DFT results

Calculations on Sr at the Rb position (12-fold site) in Rb₃CrH₆ in Fm-3m (1 in 12) with DSH (remark: doubtful) yield a total spin moment per cell of 11 μB.
Calculations on a (100)-oriented Cu₃In surface in I4/mmm (7.6 Å film) with hybrid DFT (HSE06) yield a near-Fermi-level density of states (DOS, window half-width ≈ 0.2 eV) of 0.300 states/eV per atom.
Calculations on Co₄Ni₅ in I4/mmm with DFT-PBEsol yield a volume of 10.4 Å^3/atom.
With DFT-PBEsol, we obtain for Mg₂In₇ in P-31m an E_f of -0.04 eV/atom.